With DFT (LDA), we obtain for t-phase (P42/nmc) ZrO2 with an uncompensated O-vacancy concentration of 3.12% of O sites (lattice-matched to the (111) plane of the polar phase at -2% biaxial strain, in its own lowest-energy orientation, Zr32O62 supercell) (remark: the same calculation in r2SCAN+rVV10 missed its lab check) a mean static permittivity (at fixed strain) of 35.6, a static permittivity normal to the film (at fixed strain, with its fourfold axis at about 55° to the film's normal) of 38.9, a lowest principal static permittivity (at fixed strain) of 20.3, a middle principal static permittivity (at fixed strain) of 41.1 and a highest principal static permittivity (at fixed strain) of 45.2.
With DFT-PBEsol, we obtain for Hf-substituted anatase TiO2 (5 Hf on Ti sites per 8 formula units) (space group P2, single quasi-random configuration, referred to ideal anatase axes with a ≤ b, one domain at 0 K, cell clamped at its stress-free size and shape) (remark: the same calculation in r2SCAN+rVV10 missed its lab check) a mean static permittivity of 21.9, a static permittivity along a of 24.2, a static permittivity along b of 24.2 and a static permittivity along c of 17.3.
With DFT (LDA), we obtain for tetragonal ZrO2 in P42/nmc with La at 6.25% and Al at 6.25% of the cation sites and O vacancies at 3.12% of the O sites for charge neutrality (stress-free, Zr28La2Al2O62 SQS supercell, one configuration) (remark: the same calculation in r2SCAN+rVV10 missed its lab check; the tetragonal cell is distorted, and is tetragonal only on average) a mean static permittivity (at fixed strain) of 27.7, a lowest principal static permittivity (at fixed strain) of 23.9, a middle principal static permittivity (at fixed strain) of 29.0 and a highest principal static permittivity (at fixed strain) of 30.3.
With r²SCAN+rVV10, we obtain for monoclinic (P21/c) Hf0.5Zr0.5O2 with Ga on 6.25% of the cation sites and F on 3.12% of the anion sites (stress-free, one quasi-random Hf15Zr15Ga2O62F2 cell) a mean static permittivity (at fixed strain) of 18.0, a lowest principal static permittivity (at fixed strain) of 15.0, a middle principal static permittivity (at fixed strain) of 19.2 and a highest principal static permittivity (at fixed strain) of 20.0.
With r²SCAN+rVV10, we obtain for P42/nmc-phase Hf0.5Zr0.5O2 whose cation sites are 18.8% Lu and whose O sites are 4.69% vacant, the vacancies compensating the dopant (stress-free, Hf13Zr13Lu6O61 SQS supercell, one configuration) (remark: this method missed its lab check; nearer to cubic than to tetragonal) a mean static permittivity (at fixed strain) of 31.1, a lowest principal static permittivity (at fixed strain) of 27.4, a middle principal static permittivity (at fixed strain) of 29.4 and a highest principal static permittivity (at fixed strain) of 36.6.
With DFT-PBEsol, we obtain for rutile TiO2–SnO2 with (100) superlattice ordering (5 and 1 cation planes in turn, stress-free, space group P2, the ideal rutile cell's axes, single domain at 0 K and fixed strain) (remark: the same calculation in r2SCAN+rVV10 missed its lab check; the rutile cell can't hold a distortion that may lower it; functionals disagree on whether it's polar; the cell is polar, so this may be a frozen ferroelectric's response; undoped rutile TiO2 comes out much too soft) a mean static permittivity of 136, a static permittivity normal to the layers of 57.7, a static permittivity along a of 57.7, a static permittivity along b of 102 and a static permittivity along c of 248.
With r²SCAN+rVV10 with PBEsol's Born charges and ε∞, we obtain for perovskite SrTiO3 with 1 Hf for Ti in 4 formula units ((110) film at +2% biaxial strain, space group P1, pseudocubic axes a ≤ b, single domain at 0 K and fixed strain) (remark: this method missed its lab check; a very soft mode makes the permittivity uncertain normal to the film; for one orientation of the dopants; the cell is polar, so this may be a frozen ferroelectric's response; omits the quantum motion that keeps real SrTiO3 non-polar) a mean static permittivity of 64.8, a static permittivity normal to the film of 71.2, a static permittivity along a of 68.7, a static permittivity along b of 79.5 and a static permittivity along c of 46.0.
Calculations on monoclinic ZrO2, space group P21/c, doped with chromium (18.8% of cation sites) and containing 4.69% compensating oxygen vacancies (stress-free, Zr26Cr6O61 SQS supercell, one configuration) with DFT (r2SCAN) yield a mean static permittivity (at fixed strain) of 19.2, a lowest principal static permittivity (at fixed strain) of 16.5, a middle principal static permittivity (at fixed strain) of 20.1 and a highest principal static permittivity (at fixed strain) of 21.0.
With DFT-PBEsol, we obtain for Y-doped rutile TiO2 with 2 Y replacing Ti and 2 interstitial Li per 8 formula units (lowest arrangement found, stress-free, space group Ima2, the ideal rutile cell's axes a ≤ b, single domain at 0 K and fixed strain) (remark: the same calculation in r2SCAN+rVV10 missed its lab check; functionals disagree over twofold along one direction; functionals disagree on how polar it is; the cell is polar, so this may be a frozen ferroelectric's response; undoped rutile TiO2 comes out much too soft) a mean static permittivity of 41.4, a static permittivity along a of 37.0, a static permittivity along b of 37.0 and a static permittivity along c of 50.0.
Calculations on P42/nmc-phase HfO2 whose cation sites are 12.5% Sc and whose O sites are 3.12% vacant, the vacancies compensating the dopant (stress-free, Hf28Sc4O62 SQS supercell, one configuration) with r²SCAN+rVV10 (remark: this method missed its lab check; the tetragonal cell is distorted, and is tetragonal only on average) yield a mean static permittivity (at fixed strain) of 31.5, a lowest principal static permittivity (at fixed strain) of 20.1, a middle principal static permittivity (at fixed strain) of 31.9 and a highest principal static permittivity (at fixed strain) of 42.7.
Calculations on tetragonal-phase Hf0.5Zr0.5O2 with space group P42/nmc (Hf16Zr16O64 SQS supercell, one configuration, matched to the polar phase's (101) plane at +2% biaxial strain, own lowest-energy orientation) with DFT (r2SCAN) (remark: the same calculation in r2SCAN+rVV10 missed its lab check; the tetragonal cell is distorted, and is tetragonal only on average) yield a mean static permittivity (at fixed strain) of 35.3, a static permittivity normal to the film (at fixed strain, with its fourfold axis at about 45° to the film's normal) of 30.6, a lowest principal static permittivity (at fixed strain) of 18.7, a middle principal static permittivity (at fixed strain) of 42.4 and a highest principal static permittivity (at fixed strain) of 44.9.
With DFT (r2SCAN), we obtain for monoclinic ZrO2, space group P21/c, doped with yttrium (6.25% of cation sites) and containing 1.56% compensating oxygen vacancies (Zr30Y2O63 SQS supercell, one configuration, matched to the polar phase's (001) plane at +3% biaxial strain, own lowest-energy orientation) (remark: not checked against measurements) a mean static permittivity (at fixed strain) of 20.2, a static permittivity normal to the film (at fixed strain, with its long axis in the film's plane and its twofold axis in the film's plane) of 21.9, a mean optical permittivity of 4.74, a lowest principal static permittivity (at fixed strain) of 17.6, a middle principal static permittivity (at fixed strain) of 21.2 and a highest principal static permittivity (at fixed strain) of 22.0.
Calculations on rutile TiO2 with 1 Hf for Ti in 8 formula units ((101) film clamped to the lattice of RuO2, space group P-1, the ideal rutile cell's axes, single domain at 0 K and fixed strain) with DFT (LDA) (remark: the same calculation in r2SCAN+rVV10 missed its lab check; a very soft mode makes the permittivity uncertain normal to the film; for one orientation of the dopants; undoped rutile TiO2 comes out much too soft) yield a mean static permittivity of 251, a static permittivity normal to the film of 394, a static permittivity along a of 322, a static permittivity along b of 186 and a static permittivity along c of 246.
With r²SCAN+rVV10 with PBEsol's Born charges and ε∞, we obtain for a rock-salt MgO supercell with 1 of its 16 Mg atoms replaced by Be ((111) film clamped to the lattice of NbN, space group Cm, pseudocubic axes a ≤ b ≤ c, single domain at 0 K and fixed strain) (remark: this method missed its lab check; r2SCAN+rVV10 misses the rise in permittivity seen in real (Be,Mg)O films) a mean static permittivity of 12.8, a static permittivity normal to the film of 12.3, a static permittivity along a of 12.2, a static permittivity along b of 13.0 and a static permittivity along c of 13.0.
Calculations on La/Mo co-substituted ZrO2 (monoclinic, P21/c) with cation fractions of 6.25% and 3.12%, respectively (stress-free, Zr29La2MoO64 SQS supercell, one configuration) with DFT-PBEsol yield a mean static permittivity (at fixed strain) of 22.4, a lowest principal static permittivity (at fixed strain) of 17.9, a middle principal static permittivity (at fixed strain) of 23.4 and a highest principal static permittivity (at fixed strain) of 26.0.
With DFT-PBEsol, we obtain for Y–Ti co-doped polar o-phase ZrO2 (Pca2_1) with Y on 12.5% and Ti on 6.25% of cation sites, compensated by vacancies on 3.12% of O sites (stress-free, Zr26Y4Ti2O62 SQS supercell, one configuration) (remark: the polar phase is strongly distorted) a mean static permittivity (at fixed strain) of 28.6, a static permittivity along the long axis a (at fixed strain) of 23.5, a static permittivity along b (at fixed strain) of 29.7 and a static permittivity along the polar axis c (at fixed strain) of 32.7.
Calculations on tetragonal Hf0.5Zr0.5O2 (P42/nmc) with cation sites 3.12% occupied by Ge and O sites 3.12% vacant, uncompensated (stress-free, Zr16Hf15GeO62 SQS supercell, one configuration) with DFT (r2SCAN) (remark: the same calculation in r2SCAN+rVV10 missed its lab check; the tetragonal cell is distorted, and is tetragonal only on average; linear only in small fields; functionals disagree widely) yield a mean static permittivity (at fixed strain) of 44.3, a lowest principal static permittivity (at fixed strain) of 19.5, a middle principal static permittivity (at fixed strain) of 50.0 and a highest principal static permittivity (at fixed strain) of 63.5.
With DFT (r2SCAN), we obtain for P42/nmc-phase HfO2 whose cation sites are 6.25% Sc and whose O sites are 1.56% vacant, the vacancies compensating the dopant (Hf30Sc2O63 SQS supercell, one configuration, matched to the polar phase's (111) plane at -2% biaxial strain, own lowest-energy orientation) (remark: the same calculation in r2SCAN+rVV10 missed its lab check; the tetragonal cell is distorted, and is tetragonal only on average) a mean static permittivity (at fixed strain) of 26.7, a static permittivity normal to the film (at fixed strain, with its fourfold axis at about 55° to the film's normal) of 25.4, a lowest principal static permittivity (at fixed strain) of 16.5, a middle principal static permittivity (at fixed strain) of 31.3 and a highest principal static permittivity (at fixed strain) of 32.3.
Calculations on tetragonal (P42/nmc) HfO2 with Y on 12.5% of the cation sites and compensating vacancies on 3.12% of the O sites, with the dopants filling adjacent cation planes in turn, normal to the polar phase's a axis (fully relaxed Hf28Y4O62 supercell) with hybrid DFT (HSE06) (remark: the same calculation in r2SCAN+rVV10 missed its lab check; the tetragonal cell is distorted, and is tetragonal only on average) yield a mean static permittivity (at fixed strain) of 28.2, a lowest principal static permittivity (at fixed strain) of 21.5, a middle principal static permittivity (at fixed strain) of 28.2 and a highest principal static permittivity (at fixed strain) of 35.0.
Calculations on tetragonal ZrO2 in P42/nmc with Gd at 3.12% and Ga at 3.12% of the cation sites and O vacancies at 1.56% of the O sites for charge neutrality (stress-free, Zr30GdGaO63 SQS supercell, one configuration) with DFT (LDA) (remark: the same calculation in r2SCAN+rVV10 missed its lab check) yield a mean static permittivity (at fixed strain) of 36.3, a lowest principal static permittivity (at fixed strain) of 22.0, a middle principal static permittivity (at fixed strain) of 42.8 and a highest principal static permittivity (at fixed strain) of 44.2.
With DFT-PBEsol, we obtain for Mg-doped rutile TiO2 with 1 Mg replacing Ti and 1 O vacancy per 8 formula units ((101) film with in-plane lattice fixed to MoO2, most favorable arrangement found, P1 symmetry, in the ideal rutile frame, one domain, fixed-cell response at 0 K) (remark: the same calculation in r2SCAN+rVV10 missed its lab check; for one orientation of the dopants; the cell is polar, so this may be a frozen ferroelectric's response; undoped rutile TiO2 comes out much too soft) a mean static permittivity of 116, a static permittivity normal to the film of 106, a static permittivity along a of 95.6, a static permittivity along b of 72.1 and a static permittivity along c of 180.
Calculations on anatase TiO2 with 2 Al for Ti and 1 O vacancy in 16 formula units (lowest arrangement found, stress-free, space group P2/m, the ideal anatase cell's axes a ≤ b, single domain at 0 K and fixed strain) with DFT-PBEsol (remark: the same calculation in r2SCAN+rVV10 missed its lab check) yield a mean static permittivity of 39.4, a static permittivity along a of 38.0, a static permittivity along b of 56.8 and a static permittivity along c of 23.4.
Calculations on tetragonal (P42/nmc) ZrO2 with Sr on 6.25% of the cation sites and compensating vacancies on 3.12% of the O sites (clamped to the polar phase's (111) plane at +2% biaxial strain, in its own lowest orientation, one quasi-random Zr30Sr2O62 cell) with r²SCAN+rVV10 (remark: this method missed its lab check; the tetragonal cell is distorted, and is tetragonal only on average; linear only in small fields) yield a mean static permittivity (at fixed strain) of 55.5, a static permittivity normal to the film (at fixed strain, with its fourfold axis at about 55° to the film's normal) of 26.7, a lowest principal static permittivity (at fixed strain) of 22.5, a middle principal static permittivity (at fixed strain) of 43.4 and a highest principal static permittivity (at fixed strain) of 100.4.
Calculations on monoclinic (P21/c) ZrO2 with Yb on 12.5% of the cation sites and compensating vacancies on 3.12% of the O sites (stress-free, one quasi-random Zr28Yb4O62 cell) with hybrid DFT (HSE06) yield a mean static permittivity (at fixed strain) of 18.5, a lowest principal static permittivity (at fixed strain) of 16.0, a middle principal static permittivity (at fixed strain) of 19.5 and a highest principal static permittivity (at fixed strain) of 20.1.
Calculations on 12.5 cat% Ge-doped t-ZrO2 (P42/nmc) with dopants filling, one after another, neighboring cation layers normal to the polar-phase a axis (fully relaxed Zr28Ge4O64 supercell) with DFT (r2SCAN) (remark: the same calculation in r2SCAN+rVV10 missed its lab check; the tetragonal cell is distorted, and is tetragonal only on average) yield a mean static permittivity (at fixed strain) of 38.2, a lowest principal static permittivity (at fixed strain) of 20.8, a middle principal static permittivity (at fixed strain) of 45.6 and a highest principal static permittivity (at fixed strain) of 48.2.
Calculations on tetragonal ZrO2 in P42/nmc with La at 3.12% and Y at 3.12% of the cation sites and O vacancies at 1.56% of the O sites for charge neutrality (stress-free, Zr30LaYO63 SQS supercell, one configuration) with DFT (r2SCAN) (remark: the same calculation in r2SCAN+rVV10 missed its lab check) yield a mean static permittivity (at fixed strain) of 53.2, a lowest principal static permittivity (at fixed strain) of 20.9, a middle principal static permittivity (at fixed strain) of 61.4 and a highest principal static permittivity (at fixed strain) of 77.4.
Calculations on rutile TiO2 ((110) film strained 25% of the way to the lattice of RhO2, space group Ima2, the ideal rutile cell's axes a ≤ b, single domain at 0 K and fixed strain) with DFT-PBEsol (remark: the same calculation in r2SCAN+rVV10 missed its lab check; its symmetry isn't settled; undoped rutile TiO2 comes out much too soft) yield a mean static permittivity of 1960, a static permittivity normal to the film of 263, a static permittivity along a of 328, a static permittivity along b of 328 and a static permittivity along c of 5210.
Calculations on the P21/c polymorph of HfO2 with an overall cation-site Sr occupancy of 6.25%, a compensating O-site vacancy fraction of 3.12% and the dopants ordered to fill contiguous cation planes one at a time, perpendicular to the polar polymorph's c axis (fully relaxed Hf30Sr2O62 supercell) with DFT (LDA) yield a mean static permittivity (at fixed strain) of 17.2, a lowest principal static permittivity (at fixed strain) of 14.7, a middle principal static permittivity (at fixed strain) of 17.6 and a highest principal static permittivity (at fixed strain) of 19.2.
Calculations on t-phase (P42/nmc) ZrO2 with an uncompensated O-vacancy concentration of 1.56% of O sites (lattice-matched to the (111) plane of the polar phase at 0% biaxial strain, in its own lowest-energy orientation, Zr32O63 supercell) with DFT (LDA) (remark: the same calculation in r2SCAN+rVV10 missed its lab check) yield a mean static permittivity (at fixed strain) of 41.9, a static permittivity normal to the film (at fixed strain, with its fourfold axis at about 55° to the film's normal) of 41.3, a lowest principal static permittivity (at fixed strain) of 20.1, a middle principal static permittivity (at fixed strain) of 51.3 and a highest principal static permittivity (at fixed strain) of 54.2.
With DFT-PBEsol, we obtain for monoclinic HfO2, space group P21/c, doped with cobalt (3.12% of cation sites) and containing 1.56% compensating oxygen vacancies (stress-free, Hf31CoO63 SQS supercell, one configuration) a mean static permittivity (at fixed strain) of 18.0, a lowest principal static permittivity (at fixed strain) of 15.0, a middle principal static permittivity (at fixed strain) of 18.8 and a highest principal static permittivity (at fixed strain) of 20.3.
Calculations on Ge-doped polar orthorhombic Hf0.5Zr0.5O2 (Pca2₁) with Ge on 6.25% of cation sites (stress-free, Hf15Zr15Ge2O64 SQS supercell, one configuration) with r²SCAN+rVV10 yield a mean static permittivity (at fixed strain) of 24.4, a static permittivity along the long axis a (at fixed strain) of 19.5, a static permittivity along b (at fixed strain) of 26.9 and a static permittivity along the polar axis c (at fixed strain) of 26.7.
With r²SCAN+rVV10, we obtain for Sc/P co-substituted Hf0.5Zr0.5O2 (monoclinic, P21/c) with cation fractions of 3.12% and 3.12%, respectively (stress-free, Hf15Zr15ScPO64 SQS supercell, one configuration) a mean static permittivity (at fixed strain) of 18.6, a lowest principal static permittivity (at fixed strain) of 15.7, a middle principal static permittivity (at fixed strain) of 19.4 and a highest principal static permittivity (at fixed strain) of 20.6.